Q: What does r2SCAN+U give for CsFePO4·6H2O (P1)?
A: The electron effective mass along a direction 25° from the reciprocal axis c* is 0.52 m_e and the m$_e$* perpendicular to that axis is 0.51 m_e.

Q: What does r2SCAN+U give for ScVO3 (Pnma)?
A: The electron effective mass along a is 3.3 m_e, the m$_e$* along c is 5.5 m_e and the conduction-band effective mass along b is 29 m_e.